Simulation summary

| Compound | Space group | System | Theory | Frequency below which heat is carried in 100 nm grains (50%) [cm-1] | Frequency below which heat is carried in 100 nm grains (90%) [cm-1] |
|---|---|---|---|---|---|
| SrSbF₅ | Pbcm | at 300 K | r²SCAN | 48 | 294 |
| MgTa₂O₆ | Pmn2₁ | at 600 K | r²SCAN | 84 | 213 |
| Tm₂ZnS₄ | Pnma | at 600 K | r²SCAN | 40 | 97 |
| CaMoSbO6 | C2/c | at 600 K | r2SCAN+U | 71 | 281 |
| NaNbS₆ | Cc | at 300 K | r²SCAN | 41 | 115 |
| LiOH·H2O | C2/m | at 300 K | r2SCAN+rVV10 | 108 | 237 |
| AgMgGaSe₃ | Cm | at 300 K | r2SCAN+rVV10 | 51 | 130 |
| rutile-type FeF₂ | - | at 300 K | r2SCAN+U | 102 | 226 |